First-principles data

crystal & space group & method & mean atomic volume [Å³ per atom] \\
\hline
rhombohedral B$_2$AsBi & R3m & LDA & 16.4 \\